DFT results

Q: What does r2SCAN give for a neutral vacancy on the Nb sublattice (v<sub>Nb</sub>) (site 3 of 3) in V<sub>2</sub>WNb<sub>3</sub>C<sub>6</sub> in Pm (24-atom supercell, elemental reference states)?
A: The formation enthalpy is 4.10 eV.

Q: What does TM give for Pd<sub>3</sub>B in P6<sub>3</sub>22?
A: The enthalpy of formation is -0.23 eV/atom.